compound, case, method, remark, result
an O vacancy in amorphous In-Ga-Zn oxide (In:Ga:Zn = 3:1:1), "28 sampled sites that can trap electrons, Fermi level at the conduction band minimum", HSE06 (relaxed in HSE06), a learned potential made the glass; not checked against measurements, fraction of sites with stable charge state +2 82 %; fraction of sites with stable charge state 0 18 %
"oxygen vacancy, low-density amorphous InGaZnO4, 5.53 g/cc", "EF = EC, 32 sampled sites capable of trapping electrons", HISS, a learned potential made the glass; not checked against measurements, fraction of sites with stable charge state +2 9 %
"oxygen vacancy in amorphous mixed In–Ga oxide, metal ratio In:Ga = 1:5", "EF = EC, 32 sampled sites capable of trapping electrons", r2SCAN meta-GGA, a learned potential made the glass; not checked against measurements, fraction of sites with stable charge state +2 78 %; fraction of sites with stable charge state 0 22 %